Simulation summary

SnPbGe2CSi3 (space group Pm, #6) by DFT-LDA -> formation energy from the elements 0.39 eV atom⁻¹
Al3NP2 (space group Imm2, #44) by GGA-PBEsol -> average volume per atom 16.4 Å^3/atom
SnPb3SeTe3 (space group R3m) by PET-OMAD-S (machine-learned potential) (remark: without LO-TO splitting) -> maximum zone-center phonon frequency (no LO-TO splitting) 134 cm⁻¹
MgY3O (space group Pm-3m) by GGA-PBEsol -> average volume per atom 21.8 Å^3/atom